Simulation summary

| compound | space group | method | result |
|---|---|---|---|
| triclinic Ba2Co2Ge2N | P-1, no. 2 | r²SCAN | shortest Co–N distance 1.73 Å; shortest Co–Ge distance 2.34 Å; shortest Ba–N distance 2.81 Å |
| orthorhombic TaNi4B2 | Cmmm, no. 65 | r²SCAN | shortest B–B bond length 1.74 Å; shortest Ni–B distance 2.09 Å; shortest Ta–B distance 2.53 Å |
| MgPd4PtAs | P4/mmm | r²SCAN | shortest Pd–As distance 2.49 Å; shortest Mg–Pt distance 2.80 Å |
| monoclinic Sc2I2Br | C2/m, no. 12 | r2SCAN+rVV10 | shortest Sc–Br distance 2.63 Å; shortest Sc–I distance 2.86 Å |
| BaZnP14 | Pnma | r²SCAN | shortest P–P bond length 2.18 Å; shortest Zn–P distance 2.42 Å; shortest Ba–P distance 3.21 Å |
| rhombohedral BaIrCu2 | R3m, no. 160 | r²SCAN | shortest Ir–Cu distance 2.50 Å; shortest Cu–Cu bond length 2.51 Å; shortest Ba–Cu distance 2.94 Å |
| tetragonal CaRuIrB2 | I-4m2, no. 119 | r²SCAN | shortest Ir–B distance 2.09 Å; shortest Ru–B distance 2.09 Å; shortest Ca–B distance 3.10 Å |
| cubic TiPtCuIn | F-43m, no. 216 | r²SCAN | shortest Pt–In distance 2.74 Å; shortest Ti–Cu distance 2.74 Å; shortest Ti–Pt distance 2.74 Å |